* 4H-CSi, Fe replacing Si (Fe_Si), 4H polytype, charge +1, spin 3/2, on the hexagonal site of Si, about C3v symmetry, nucleus: C with 4 Si at 1.88 to 1.90 Å, 4.77 Å from the atom with the most spin, mean of 3 alike: DD-PBE0 on HSE06 geometries (remark: the ground state is unsure) ¹³C Fermi contact term a 2.14 MHz, b(¹³C) (where A∥ = a + 2b) -0.19 MHz, Voronoi spin population of the atom 0.000 electrons
* C (space group No. 227), F at a substitutional site (F_C), charge +2, spin 1/2, about C3v symmetry, nucleus: C with 4 C at 1.47 to 1.57 Å, 1.47 Å from the atom with the most spin, mean of 3 alike: PBEsol on HSE06 geometries ¹³C Fermi contact term a -6.97 MHz, b(¹³C) (where A∥ = a + 2b) 1.19 MHz, Voronoi spin population of the atom 0.004 electrons